First-principles data

HCOO adsorbed on Ir(111) precovered with 1.9 acac per nm², 1.61 nm² cell, acac: acetylacetonate / r2SCAN+rVV10//rev-vdW-DF2 (remark: the same calculation in rev-vdW-DF2 missed its lab check on clean surfaces) / ΔE_f (vs. H2O(g), CH4(g), H2(g)) 1.03 eV
Ru(CH3NC(CH3)NCH2)(Me-amd)(CO)2 adsorbed on Ru(0001) precovered with 12.6 Si per nm², 1.59 nm² cell, Me-amd: N,N'-dimethylacetamidinate / r2SCAN+rVV10//rev-vdW-DF2 (remark: the same calculation in rev-vdW-DF2 missed its lab check on clean surfaces; the surface itself rearranges; the layer rearranges into a higher form than its reference, and a lower one may exist; an adsorbed state may be short-lived; the layer has a lower arrangement that the search missed; the search may have missed a lower arrangement of the layer) / E_form (ref. Ru(s), CH4(g), NH3(g), H2O(g), H2(g)) 11.43 eV